DFT results

BeTe(001) (P4/nmm) by r²SCAN+rVV10 → surface energy γ 0.13 J/m^2
AgSn2Sb3 (Cc), (13-1) surface by r²SCAN+rVV10 → surface energy γ 0.55 J/m^2
ZnGaAsS(11-20) (R3m) by DFT-r2SCAN → surface energy γ 0.59 J/m^2
VMnCoGa (F-43m), (100) surface by DFT-r2SCAN → surface energy γ 2.05 J/m^2
α-Ti3AlC2(0001) by r²SCAN+rVV10 → surface energy γ 2.31 J/m^2
CdSe2O5(001) (C2/c) by r²SCAN+rVV10 → surface energy γ 0.39 J/m^2
Fe8Al3(10-17) (R-3m) by DFT-r2SCAN → surface energy γ 2.20 J/m^2
Gd4Al4O11(010) (Pm) by DFT-r2SCAN → surface energy γ 1.62 J/m^2
Pd5Au2Sb(112) (I4/mmm) by DFT-r2SCAN → surface energy γ 1.30 J/m^2
Y3GeN2(201) (C2/m) by DFT-r2SCAN → surface energy γ 1.01 J/m^2
Nb2P4O15 (P21), (111) surface by DFT-r2SCAN → surface energy γ 0.82 J/m^2
In2S (R-3m), (10-17) surface by r²SCAN+rVV10 (remark: perhaps lowered by a distortion) → surface energy γ 0.40 J/m^2
InPF6 (R-3m), (11-26) surface by DFT-r2SCAN (remark: perhaps lowered by a distortion) → surface energy γ 0.09 J/m^2
Bi8In4Nb3TcO28(001) (P1) by DFT-r2SCAN (remark: may be polar) → surface energy γ 0.94 J/m^2
Er2InTe(10-17) (R-3m) by DFT-r2SCAN → surface energy γ 0.87 J/m^2
ZrNiAl(11-20) (P-62m), ISPIN = 1 by DFT-r2SCAN → surface energy γ 2.11 J/m^2
Sm3GaS6(131) (Cmc21) by DFT-r2SCAN → surface energy γ 0.69 J/m^2
Tl4Nb4O13 (Pmma), (100) surface by r²SCAN+rVV10 → surface energy γ 0.98 J/m^2
Cd2Pb2As3P(110) (C2) by r²SCAN+rVV10 → surface energy γ 0.57 J/m^2
Er5Ge3C (P63/mcm), (10-11) surface by DFT-r2SCAN → surface energy γ 1.23 J/m^2
CsLuHgTe3 (Cmcm), (010) surface by r²SCAN+rVV10 → surface energy γ 0.30 J/m^2
NbMn2 (P63/mmc), (10-11) surface by DFT-r2SCAN → surface energy γ 2.41 J/m^2
SrPd3In2 (P6/mmm), (21-31) surface by DFT-r2SCAN → surface energy γ 1.10 J/m^2
MnCo2Al4(01-15) (R-3m) by DFT-r2SCAN → surface energy γ 2.01 J/m^2
thortveitite-type In2Si2O7(20-1) by DFT-r2SCAN → surface energy γ 1.25 J/m^2
Y4Se7(001) (P-42m) by r²SCAN+rVV10 → surface energy γ 0.61 J/m^2
Zr2CoNi(111) (Amm2) by DFT-r2SCAN → surface energy γ 1.86 J/m^2
ThBi (Pm-3m), (211) surface by DFT-r2SCAN → surface energy γ 0.71 J/m^2
Y8RhPd8Bi7(111) (F-43m) by DFT-r2SCAN → surface energy γ 1.23 J/m^2
CaMgAl(031) (Imma) by DFT-r2SCAN → surface energy γ 0.86 J/m^2
Ba3Sn2(103) (P43212) by r²SCAN+rVV10 → surface energy γ 0.65 J/m^2
10H-ZnS (P63mc), (11-22) surface by DFT-r2SCAN → surface energy γ 0.70 J/m^2